Formula & Symmetry & System & Functional & Remark & Result \\
\hline
Y$_{2}$ScGaC & P4/mmm & - & PET-OMAD-S (machine-learned potential) & - & c$_{44}$ 67.29 GPa; VRH Poisson's ratio 0.167; v$_{L}$ (polycrystal) 6.081 km/s; polycrystalline transverse sound velocity 3.845 km/s; Debye temperature derived from elastic moduli 459.4 K \\
hafnium germanate & I4$_{1}$/amd & - & MACE-MPA-0 (machine-learned potential) & - & c$_{44}$ 74.18 GPa; highest zone-center phonon frequency of the computed cell 867.2 cm⁻¹; VRH Poisson's ratio 0.329; v$_{L}$ (polycrystal) 6.399 km/s; polycrystalline transverse sound velocity 3.232 km/s; Debye temperature derived from elastic moduli 473.1 K \\
NbPt3 & I4/mmm & - & PET-MAD-S 1.6 (machine-learned potential) & - & c$_{44}$ 124.4 GPa; highest zone-center phonon frequency of the computed cell 168.1 cm⁻¹; VRH Poisson's ratio 0.279; v$_{L}$ (polycrystal) 4.440 km/s; polycrystalline transverse sound velocity 2.458 km/s; Debye temperature derived from elastic moduli 325.9 K \\
Co$_{2}$Al$_{2}$Ga & P$\bar{3}$m1 & - & SevenNet-l3i5 (machine-learned potential) & - & c$_{44}$ 70.16 GPa; highest zone-center phonon frequency of the computed cell 379.9 cm⁻¹; VRH Poisson's ratio 0.299; v$_{L}$ (polycrystal) 6.510 km/s; polycrystalline transverse sound velocity 3.488 km/s; Debye temperature derived from elastic moduli 484.9 K \\
Ta$_{4}$FeCo & I422 & - & MACE-MPA-0 (machine-learned potential) & - & c$_{44}$ 63.16 GPa; VRH Poisson's ratio 0.367; v$_{L}$ (polycrystal) 4.745 km/s; polycrystalline transverse sound velocity 2.173 km/s; Debye temperature derived from elastic moduli 291.6 K \\
Sr2MgGa7 & P-4m2 & - & PET-OMat-S (machine-learned potential) & - & c$_{44}$ 29.27 GPa; VRH Poisson's ratio 0.242; v$_{L}$ (polycrystal) 3.974 km/s; polycrystalline transverse sound velocity 2.318 km/s; Debye temperature derived from elastic moduli 272.0 K \\
CePt$_{4}$ & I4/mmm & - & SevenNet-l3i5 (machine-learned potential) & - & c$_{44}$ 30.28 GPa; highest zone-center phonon frequency of the computed cell 185.2 cm⁻¹; VRH Poisson's ratio 0.418; v$_{L}$ (polycrystal) 3.585 km/s; polycrystalline transverse sound velocity 1.343 km/s; Debye temperature derived from elastic moduli 170.1 K \\
Na2TiAlTe4 & P-3m1 & 1 + 1 superlattice & MACE-MPA-0 (machine-learned potential) & - & c$_{44}$ 12.03 GPa; VRH Poisson's ratio 0.279; v$_{L}$ (polycrystal) 3.215 km/s; polycrystalline transverse sound velocity 1.782 km/s; Debye temperature derived from elastic moduli 196.3 K \\
Rb$_{2}$CaMgSb$_{2}$ & P$\bar{4}$m2 & - & PET-OMat-S (machine-learned potential) & - & c$_{44}$ 8.99 GPa; VRH Poisson's ratio 0.252; v$_{L}$ (polycrystal) 3.142 km/s; polycrystalline transverse sound velocity 1.809 km/s; Debye temperature derived from elastic moduli 177.7 K \\
Ta4W2TiAl & P4/mmm & 1 + 1 superlattice & EAM (force field) & doubtful: it relaxed to a cell whose proportions differ from the given one's by over 8% & c$_{44}$ 91.24 GPa; VRH Poisson's ratio 0.329; v$_{L}$ (polycrystal) 4.310 km/s; polycrystalline transverse sound velocity 2.177 km/s; Debye temperature derived from elastic moduli 280.5 K \\
tetragonal silicon disulfide & - & - & PET-OMat-S (machine-learned potential) & - & c$_{44}$ 27.81 GPa; VRH Poisson's ratio 0.205; v$_{L}$ (polycrystal) 4.631 km/s; polycrystalline transverse sound velocity 2.820 km/s; Debye temperature derived from elastic moduli 324.9 K \\
FeRuNi2Au4 & P4mm & superlattice with 1/1 periodicity & PET-OMat-S (machine-learned potential) & - & c$_{44}$ 39.72 GPa; VRH Poisson's ratio 0.385; v$_{L}$ (polycrystal) 3.748 km/s; polycrystalline transverse sound velocity 1.620 km/s; Debye temperature derived from elastic moduli 221.4 K \\
Ta$_{4}$WRu & P4/mmm & - & MACE-MPA-0 (machine-learned potential) & - & c$_{44}$ 90.00 GPa; VRH Poisson's ratio 0.354; v$_{L}$ (polycrystal) 4.999 km/s; polycrystalline transverse sound velocity 2.377 km/s; Debye temperature derived from elastic moduli 309.3 K \\
BaMg$_{2}$AuZn & I4mm & - & SevenNet-0 (machine-learned potential) & doubtful: it relaxed to a cell whose proportions differ from the given one's by over 8% & c$_{44}$ 15.11 GPa; VRH Poisson's ratio 0.371; v$_{L}$ (polycrystal) 2.882 km/s; polycrystalline transverse sound velocity 1.304 km/s; Debye temperature derived from elastic moduli 146.8 K \\
LiCuAl$_{2}$Se$_{4}$ & I$\bar{4}$ & - & PET-OMat-S (machine-learned potential) & - & c$_{44}$ 32.17 GPa; VRH Poisson's ratio 0.298; v$_{L}$ (polycrystal) 4.502 km/s; polycrystalline transverse sound velocity 2.414 km/s; Debye temperature derived from elastic moduli 283.2 K \\
wurtzite germanium carbide & P6$_{3}$mc & - & DFT (PBEsol) & - & c$_{44}$ 127.4 GPa; VRH Poisson's ratio 0.175; empirical Vickers hardness estimate 23.28 GPa; v$_{L}$ (polycrystal) 8.128 km/s; polycrystalline transverse sound velocity 5.103 km/s; Debye temperature derived from elastic moduli 733.4 K \\